Calculated properties

| crystal | space group | case | theory | remark | density of states within about 0.4 eV of the Fermi level [states/eV per atom] | spin polarisation near the Fermi level [%] | net spin moment of the cell [μB] | largest spin moment on one atom [μB] |
|---|---|---|---|---|---|---|---|---|
| TiPd2Zn3 | P4mm | Al(Zn) (next to 5 Pd, 1 Ti and 8 Zn), site fraction 1/12 | HISS | doubtful: it relaxed to a cell whose proportions differ from the given one's by over 8% | 0.268 | 2.90 | 5.985 | 1.300 |